## Al8Se7S [Cm], S_Se^× (site 1 of 7), 32-atom cell
DFT-HSE06 results
computed maximum bandgap in the neighbourhood of the Fermi energy: 1.898 eV
computed HOMO-LUMO energy gap ΔE_HL: 1.898 eV

## InAlAsSb [R3m]
MACE-MPA-0 (machine-learned potential) results
mean atomic volume: 29.3 A^3/atom

## Ga2SeS [P-6m2]
PBE0 results
computed maximum bandgap in the neighbourhood of the Fermi energy: 2.626 eV
computed HOMO-LUMO energy gap ΔE_HL: 2.626 eV

## Zr4CN3 [Pm-3m]
DFT-PBEsol results
a: 4.584 angstrom
volumetric mass density: 7.220 g cm⁻³
mean nearest-neighbour distance: 2.292 angstrom
average distance d_avg from Zr to the 6 nearest atoms: 2.292 angstrom

## YSi2TaO8 [I-4]
DFT-PBEsol results
static relative permittivity: 16.2

## Na2LiBi3S6 [C2/m]
optB88-vdW results
conduction-band effective mass: 0.25 m₀

## InGaS3 [Cm]
DFT-PBEsol results
remark: doubtful: it includes the strain energy of another functional's geometry
E_f: -0.59 eV/atom

## HfZrS3Te [P3m1], v_S^× (site 2 of 3), 24-atom cell
PBE+D3(BJ) results
mean density of states in a window of roughly ±0.4 eV centred on E_F: 0.361 states/eV per atom

## Rb2TaNbO6 [I4mm]
HSE06@PBE results
computed energy band gap: 3.85 eV

## GeCo (110) surface [Pm-3m], 4.1 Å film
PET-OMat-S (machine-learned potential) results
specific surface energy: 0.74 J m-2

## Pb2ZnO3 [P4mm], Tl_Pb (site 1 of 4), 12.5% Tl
DFT (LDA) results
remark: doubtful
total magnetic moment per cell: 0.000 μB
largest local magnetic moment (spin contribution): 0.000 μB

## PtCoOSe (11-20) surface [R3m], 9.4 Å film
PBE+U results
E_vac − E_F: 4.90 eV

## Cd2SeTe (11-20) surface [P3m1], 11.1 Å film
HSE06@PBE results
electron affinity: 3.91 eV

## CdZn3SO3 [Pm]
SevenNet-l3i5 (machine-learned potential) results
mean atomic volume: 15.5 A^3/atom

## α-MoB2 [P6/mmm], C substituting for B, 1 in 16
DFT-PBEsol results
substitution energy E_sub: 2.03 eV

## AuCuSn2 [Pnnm]
DFT-PBEsol results
mean atomic volume: 20.5 A^3/atom